Simulation summary

compound & system & method & remark & log10 of the prefactor of the reaction from the adsorbed state in s⁻¹ at 250 °C & log10[k(250 °C)/s⁻¹] for the adsorbed precursor state reacting \\
\hline
SiOCH, modeled as methylated amorphous SiO$_2$ with 2.8 Si-CH$_3$ and 1.4 OH per nm² & reaction [C2H3O2]* + Ru(acac)3 → acac* + [C2H3O2]Ru(acac)2 (Ru(acac)3 = tris(acetylacetonato)ruthenium) at a full inhibitor layer of acetic acid (bound by AcOH + OH* → C2H3O2* + H2O; 0.7 per nm²), 1.45 nm² cell, gas at 10 Pa & transition-state theory on r2SCAN+rVV10 & not checked against measurements; a higher saddle may lie on the way; an unconfirmed saddle; crowded by its periodic images; one patch of a glass that a learned potential made; the slab may have a lower form; with estimated vibrations & 10.5 & -12.9 \\